Computed values

| crystal | symmetry | method | remark | energy of mixing from SnSi3Ge4 and SnSi3C4 in the Amm2 structure [meV/atom] |
|---|---|---|---|---|
| Sn₂Si₆Ge₅C₃ | C2 | DFT (PBEsol) | doubtful: it includes the strain energy of another functional's geometry | 373.4 |